Simulation summary

[SG4] Nb2WReS8 (#6) (remark: doubtful: it includes the strain energy of another functional's geometry): ΔE relative to the Pmm2 ordered structure (0% unlike pairs) = -108.8 meV atom⁻¹